First-principles data

Task: estimate the TM result for the (001) surface of orthorhombic Au8In2Ge (space group Immm, no. 71) (11.8 Å film).
Answer: work function 4.39 eV